DFT results

| formula | system | functional | remark | reaction energy of the ligand's uptake [eV] |
|---|---|---|---|---|
| pristine (101) facet of anatase TiO2 | reaction Ti(dmae)* + Hdmae(g) → Ti(dmae)2* + H* (on O) (dmae = 2-dimethylaminoethoxide) at a top Ti atom (originally bonded to 5 O), 1.55 nm² cell | RPBE//r²SCAN+rVV10 | not checked against measurements; crowded by its periodic images | 0.62 |
| (10-14) FeCl2 | reaction Fe(CH3CN)* + CH3CN(g) → Fe(CH3CN)2* at a top Fe atom (originally bonded to 5 Cl), 1.50 nm² cell | rev-vdW-DF2//r²SCAN+rVV10 | not checked against measurements; its electronic state is in doubt | -0.64 |
| fluorinated α-Al2O3(0001), with 10.2 F per nm² | reaction AlBr2* + F* + SiBr4(g) → AlBr3* + SiFBr3(g) at a top Al atom (originally bonded to 3 F and 3 O), in a rebuilt form of the surface, 1.37 nm² cell | ωB97M-V//r²SCAN+rVV10 | not checked against measurements; a state may be metastable; the surface has many rebuilt forms, and lower ones may exist | 0.09 |
| fluorinated m-HfO2(-111) with 18.3 F/nm² | reaction HfBr3* + F* + HBr(g) → HfBr4* + HF(g) at a top Hf atom (originally bonded to 6 F; already out on the surface, 6.3 Å from its lattice site), in a rebuilt form of the surface, 1.31 nm² cell | ωB97M-V//r²SCAN+rVV10 | not checked against measurements; a state may be metastable; the surface has many rebuilt forms, and lower ones may exist; the surface is metastable, as it has a lower form | 0.50 |
| (0001) LaF3 | reaction La* + F* + NH3(g) → La(NH2)* + HF(g) at a top La atom (originally bonded to 9 F), 1.33 nm² cell | ωB97M-V//r²SCAN+rVV10 | not checked against measurements | 1.51 |
| amorphous ZrF4 | reaction Zr* + F* + HNMe2(g) → Zr(NMe2)* + HF(g) at a top Zr atom (originally bonded to 6 F), 1.39 nm² cell | RPBE//r²SCAN+rVV10 | not checked against measurements; one site of one small amorphous model | 0.99 |
| NiCl2(10-14) slab with one more NiCl2 unit | reaction NiH* + Cl* + H2(g) → NiH2* + HCl(g) at the added Ni atom (originally bonded to 4 Cl), 1.44 nm² cell | rev-vdW-DF2//r²SCAN+rVV10 | not checked against measurements; a state may be metastable; another spin state is close in energy; its electronic state is in doubt | 1.52 |
| (110) MgF2 | reaction Mg* + N2H4(g) → Mg(N2H4)* at a top Mg atom (originally bonded to 5 F), 1.58 nm² cell | RPBE//r²SCAN+rVV10 | not checked against measurements | -1.22 |
| (100) HfF4 | reaction Hf* + N2H4(g) → Hf(N2H4)* at a top Hf atom (originally bonded to 6 F), 1.52 nm² cell | r²SCAN+rVV10 | not checked against measurements | -2.09 |
| GaF3(01-12), fivefold site | reaction Ga(Me2amd)2* + F* + H(Me2amd)(g) → Ga(Me2amd)3* + HF(g) (Me2amd = N,N'-dimethylacetamidinate) at a top Ga atom (originally bonded to 5 F), 2.01 nm² cell | HSE06-D3(BJ)//r²SCAN+rVV10 | not checked against measurements; a state may be metastable | 0.97 |
| β-PbF2(111) | reaction PbH* + F* + H2(g) → PbH2* + HF(g) at a top Pb atom (originally bonded to 7 F), 1.35 nm² cell | rev-vdW-DF2//r²SCAN+rVV10 | not checked against measurements; a state may be metastable; may include a rearrangement of the surface | 1.42 |
| (10-14) MnCl2 | reaction Mn* + Cl* + iPrOH(g) → Mn(OiPr)* + HCl(g) at a top Mn atom (originally bonded to 5 Cl), 1.58 nm² cell | r²SCAN+rVV10 | not checked against measurements | 0.48 |
| fluorinated rutile SnO2(110) (9.3 F/nm²) | reaction Sn* + F* + H(Me2amd)(g) → Sn(Me2amd)* + HF(g) (Me2amd = N,N'-dimethylacetamidinate) at a top Sn atom (originally bonded to 5 O and 1 F), 1.29 nm² cell | HSE06-D3(BJ)//r²SCAN+rVV10 | not checked against measurements; sensitive to the slab's thickness | -0.28 |
| (10-14) MgCl2 | reaction Mg* + Cl* + CH3COOH(g) → Mg(CH3COO)* + HCl(g) at a top Mg atom (originally bonded to 5 Cl), 1.56 nm² cell | r²SCAN+rVV10 | not checked against measurements | -0.26 |
| (110) CoF2 | reaction Co* + F* + Hhfac(g) → Co(hfac)* + HF(g) at a top Co atom (originally bonded to 5 F), 1.25 nm² cell | RPBE//r²SCAN+rVV10 | not checked against measurements; its electronic state is in doubt | 0.64 |
| fluorinated bixbyite In2O3(111), with 3.4 F per nm² | reaction In(OCH3)* + F* + Si(CH3)3(OCH3)(g) → In(OCH3)2* + SiF(CH3)3(g) at a top In atom (originally bonded to 3 O and 3 F), 1.78 nm² cell | r²SCAN+rVV10 | not checked against measurements | -0.40 |